First-principles data

hexagonal AuAlS2 (#194) was studied in r²SCAN+rVV10, where its E_form equals -0.85 eV atom⁻¹.